1. monoclinic BrLiO₂Po (0 1 0) surface in P2₁/m, #11, 8.2 Å film: HSE06 E_vac − E_CBM 3.29 eV
2. orthorhombic B₂NP (1 1 0) surface in Pmc2₁, #26, 5.0 Å film: GGA-PBEsol E_vac − E_CBM 3.38 eV